DFT results

r2SCAN gives the (331) surface of luzonite Ga0.75Al0.25As (remark: may be polar) a surface energy of 0.96 J m-2. r2SCAN gives the (01-12) surface of rhombohedral SrO2 in R-3 a surface energy of 0.13 J m-2. r2SCAN+rVV10 predicts that monoclinic LaCF in C2/m has an E_f of -2.24 eV/atom. r2SCAN predicts that orthorhombic TaRuK2O6 in Cmmm has a maximum local moment m_max of 1.28 Bohr magnetons, a μ_0M_s of 0.00 T and a lowest energy among non-FM spin configurations, referenced to FM of -291 meV per magnetic atom. r2SCAN predicts that cubic OsSmBa2O6 in Fm-3m has an E_f of -2.72 eV/atom. r2SCAN+rVV10 gives monoclinic NbLaF7 in C2/m a net magnetic moment μ of 0.00 Bohr magnetons per atom. r2SCAN gives tetragonal ZnRhW2 in P4mm a cell volume per atom of 14.8 Å³ per atom. r2SCAN predicts that ScMgNi5 in P3m1 has a cell volume per atom of 12.7 Å³ per atom. r2SCAN+rVV10 predicts that ScAlZrSe5 in P-1 has a calculated direct gap Eg^dir of 1.46 eV. r2SCAN gives triclinic Cu3W in P-1 an E_f of 0.05 eV/atom. r2SCAN+rVV10 predicts that Cu2SnPS4F in P2 has a cell volume per atom of 18.9 Å³ per atom. r2SCAN+rVV10 gives tetragonal TiKO2 in P41212 a maximum local moment m_max of 0.57 Bohr magnetons, a μ_0M_s of 0.18 T and a lowest energy among non-FM spin configurations, referenced to FM of 8 meV per magnetic atom. r2SCAN predicts that RbYO2 in R-3m has a cell volume per atom of 17.1 Å³ per atom. r2SCAN gives Zn2In2NbN5 in C2 a cell volume per atom of 13.7 Å³ per atom. r2SCAN gives trigonal Fe4C in P312 an E_f of 0.16 eV/atom. r2SCAN+rVV10 gives the (20-23) surface of hexagonal Co3MnMgGe in P63mc a surface energy of 2.10 J m-2.